Simulation summary

WNbS$_2$Se$_2$ (P$\bar{3}$m1) by DFT (LDA) => cell volume per atom 19 Å^3/atom
PtZr$_3$S$_6$Se$_2$ (P3m1), -4.5% (0001) biaxial strain, out-of-plane dimension fixed by rev-vdW-DF2 => strain energy E$_s$ 50.94 meV/atom, average in-plane stress (tensile positive) -8.453 GPa